When the (010) 180° domain wall in orthorhombic Pca21 ZrO2 (with the tetragonal pattern reversed and the polar layers shifted by half a cell, at +2% biaxial strain across the polar axis) is calculated with LDA on r2SCAN+rVV10 geometries (remark: not checked against measurements), the domain wall energy per unit area is 257.9 mJ/m² and the rigid-wall hopping barrier for one step, O staying in its cation tetrahedron is 332.9 mJ/m². We ran r2SCAN+rVV10 on the 180° DW on (31-40) in wurtzite-type ZnO (an IDB* with a kink every 3½ cells, whose step moves those kinks, at +3% biaxial strain across the polar axis) (remark: not checked against measurements) and found that its domain wall energy per unit area is 159.2 mJ/m², its ΔE‡ for a one-step displacement of the whole domain wall, per wall area is 38.9 mJ/m², its threshold field for barrier-free displacement of the whole domain wall at 0 K is 11 MV/cm and its polarization change from one side of the DW to the other is 143.5 μC/cm2. When the 180° DW on (11-20) in wurtzite-type Al0.583Ga0.417N (the armchair inversion boundary, one random arrangement of 240 sites) is calculated with PBEsol on r2SCAN+rVV10 geometries (remark: not checked against measurements), the domain wall energy per unit area is 328 mJ/m² and the mean ΔEDW,mig (flat wall, single step) is 300 mJ/m². We ran GGA-PBEsol on the (010) 180° domain wall in orthorhombic Pca21 Hf0.5Zr0.5O2 (with the tetragonal pattern kept and the polar layers in register, cations ordered in planes that alternate along c, at +2% biaxial strain across the polar axis) (remark: not checked against measurements) and found that its domain wall energy per unit area is 244 mJ/m², its rigid-wall hopping barrier for one step, O staying in its cation tetrahedron is 86.5 mJ/m² and its cross-wall polarization change (O staying in its cation tetrahedron) is 93.8 μC/cm2.